Q: What does rev-vdW-DF2//r2SCAN+rVV10 give for the reaction Ba(CH3)* + F* → Ba vacancy + BaF(CH3)(g) at a top Ba atom (originally bonded to 7 F) on BaF2(111) (1.48 nm² cell) (remark: not checked against measurements)?
A: The etch product desorption energy is 5.21 eV.

Task: estimate the r2SCAN result for interstitial H next to interstitial N in wurtzite GaN (P63mc) (charge 0, C1 symmetry, local vibrational mode: the 7th highest of 8, in a phonon gap) (remark: its lab check passed, but had no case like this).
Answer: harmonic frequency ω 479 cm⁻¹, harmonic vibrational frequency of the deuterated defect (H → D) 470 cm⁻¹, localised-mode wavenumber in the harmonic approximation for ¹⁵N rather than ¹⁴N on the defect's N site 475 cm⁻¹ and harmonic frequency ω with nitrogen-15 substituted for one nitrogen-14 atom at a distance of 1.02 Å from the defect's hydrogen 472 cm⁻¹

Q: What does RPBE at r2SCAN's lattice give for the carbon-silicon pair (CO–SiHf) in HfZrO$_{4}$ (Pc) (polar orthorhombic phase, alternating Hf and Zr (001) planes, +4 charge state, 4-fold coordinated O site, C1 symmetry)?
A: The average C–O bond length over 2 bonds to the defect C is 1.286 Å and the average Si–O bond length over 2 bonds to the defect Si is 1.677 Å.

Q: What does r2SCAN give for Si on Ge's site next to interstitial H in diamond-cubic Ge (Fd-3m) (at the measured lattice, charge +1, C3v symmetry, local vibrational mode: the 3rd highest of 4, a bend or wag of H across its bonds to Si and Ge, 2-fold degenerate)?
A: The fractional contribution of the defect's hydrogen atom to the kinetic energy of the mode is 0.82, the fractional contribution of the defect's silicon atom to the kinetic energy of the mode is 0.06, the maximum kinetic energy distribution (KED) fraction among the 3 germanium atoms 2.38 Å from the defect's silicon is 0.03, the fraction of the mode's kinetic energy on a Ge atom 2.38 Å from the defect's Si atom (2nd largest fraction among 3 such atoms) is 0.03 and the kinetic energy fraction of the mode localised on the 3rd largest contributor of the 3 Ge neighbours at 2.38 Å from the defect Si is 0.02.

Task: estimate the LDA result for wurtzite AlN with 8.33% Zn and 8.33% Si on the cation sublattice ((0001)-oriented film at -1% biaxial strain, single Al$_{40}$Zn$_{4}$Si$_{4}$N$_{48}$ special quasirandom structure) (remark: the same calculation in r2SCAN+rVV10 missed its lab check).
Answer: electromechanical coupling coefficient k_t² 5.1 %

Task: estimate the RPBE//rev-vdW-DF2 result for the reaction Al(N(CH3)2)3* → Al(N(CH3)2)2* + N(CH3)2* on Al/Sc-terminated Al3Sc(111) (remark: this method puts whole depositions too far uphill).
Answer: energy of reaction with all species adsorbed separately -0.18 eV

Task: estimate the r2SCAN+rVV10 result for ethanethiol adsorbed on clean Mo(110) (molecularly adsorbed at 0.89 per nm²) (remark: at best metastable, as a reacted form is lower in r2SCAN+rVV10).
Answer: deformation energy of the substrate 0.10 eV, E$_{def}$(adsorbate) 0.03 eV, adsorbate-slab interaction energy, excluding deformation energies -2.05 eV and E$_{ads}$,nl (nonlocal dispersion part of the adsorption energy) -0.38 eV

Task: estimate the scalar-relativistic PBE0 result for the isolated neutral O–Pt diatomic system (lowest electronic state found, classical scattering, repulsive part of the potential, vs. center-of-mass energy) (remark: not checked against measurements).
Answer: cross section for momentum transfer at an energy of 100 eV 2.85 Å², cross section for momentum transfer at an energy of 300 eV 1.79 Å², cross section for momentum transfer at an energy of 1000 eV 0.955 Å² and cross section for momentum transfer at an energy of 3000 eV 0.466 Å²

Q: What does HSE06 ΔSCF on r2SCAN+rVV10 geometries give for a C atom (in a molecule with no bond to the surface; bonded to 2 H and 2 C; one of 2 alike) of intact adsorbed 3-hexyne on amorphous SiO$_{2}$ bearing 4.1 OH groups per square nanometer (adsorption density 0.69 nm⁻²) (remark: its lab check passed, but had no case like this; one small patch, and a learned potential made the glass; the surface is metastable, as it has a lower form)?
A: The C 1s XPS peak position on a binding-energy scale zeroed at the adsorbate-free surface's vacuum level and calibrated with one measured line is 291.16 eV.

Q: What does RPBE give for the (0001) hcp Ru/(110) bcc Mo heterojunction (most stable of 3 small samples, stacked bottom to top, 15:14 surface unit cells, max. strain 1.4%, 11° twist between close-packed directions, the two interfacial planes randomly intermixed (~50% of atoms exchanged)) (remark: the same calculation in r2SCAN missed its lab check; the mixing is imposed, and needn't be stable)?
A: The work of adhesion W$_{ad}$ of the Ru (lower)/Mo (upper) interface, including the energy of unmixing is 4.17 J/m^2.

Q: What does LAK on r2SCAN geometries give for an In atom (bonded to 5 O; 3.52 Å from the defect) at an O vacancy (charge 0; the missing O was bonded to 1 In and 3 Zn; nearest metals In at 1.5 Å, Zn at 1.5 Å, Zn at 2.4 Å, Zn at 2.9 Å and In at 3.5 Å) in a-In–Ga–Zn–O with cation ratio In:Ga:Zn = 5:1:6 (remark: such values missed their lab check, which had only other elements; a learned potential made the glass; it may ionize in a larger cell)?
A: The ¹¹⁵In NMR quadrupolar coupling parameter C_Q is -143 MHz.

Task: estimate the HSE06 on r2SCAN geometries result for an O atom (bonded to 1 In, 1 Ga and 2 Zn; 2.74 Å from the defect) at interstitial H (charge -1; as H on metal; nearest metals Zn at 1.6 Å, Ga at 1.8 Å, In at 3.0 Å, In at 3.2 Å and Zn at 3.3 Å) in amorphous In-Ga-Zn oxide (In:Ga:Zn = 2:1:1) (remark: such values missed their lab check; a learned potential made the glass; usually not the lowest form at this charge).
Answer: ¹⁷O quadrupole coupling C_Q (eQV_zz/h) 2.49 MHz